First-principles data

crystal & symmetry & method & result \\
\hline
ScZr4Ti3Fe16 & R3m & r²SCAN+DMFT at 600 K with a fixed double counting, paramagnetic & DMFT gap in the paramagnetic phase 0.0 eV; largest unscreened (instantaneous) local moment along one axis within DMFT 1.97 μB; max. long-lived local moment m$_{z}$ (DMFT, PM phase) 0.81 μB \\
SrHgSn & P3m1 & r²SCAN+rVV10 & atomic volume 30.5 Å³/atom \\
wurtsalt ZnZrN$_{2}$ & - & r2SCAN & bulk modulus B 193 GPa \\
Na$_{2}$TeI$_{6}$ & P-31m, no. 162 & HSE06 & calculated minimum direct energy gap 2.39 eV; calculated E$_{g}$^SOC 1.66 eV \\
Ag$_{2}$TeO$_{2}$ & P2$_{1}$/c, no. 14 & r²SCAN+rVV10 & mass density 7.85 g cm⁻³; E$_{hull}$ (compound itself excluded from the hull) 52 meV atom⁻¹; cohesive energy per atom 3.53 eV/atom; electronic DOS g(E$_{F}$) 0.13 per eV per atom \\
FeOsO4 & P-421m & r2SCAN & bulk modulus B 219 GPa \\
Ir$_{6}$Ge & R-3, no. 148 & r2SCAN & enthalpy of formation 0.06 eV/atom \\
NaFe4N4 & I4/m & r2SCAN & modulus of elasticity in shear 37 GPa; modulus of elasticity 99 GPa \\